We ran DFT (LDA) on a rutile cell of 16 TiO2 formula units in which tin replaces 1 of the titanium atoms (stress-free, space group Fmmm) (remark: not checked against measurements) and found that its calculated band gap E_g is 1.84 eV.